Computed values

CH3OH on Ru(10-15) in the presence of preadsorbed acac (1.8 ligands/nm²), 1.69 nm² cell, acac: acetylacetonate
functional: RPBE//rev-vdW-DF2
remark: the same calculation in rev-vdW-DF2 missed its lab check on clean surfaces
adsorption energy, with more negative values meaning stronger binding: -0.51 eV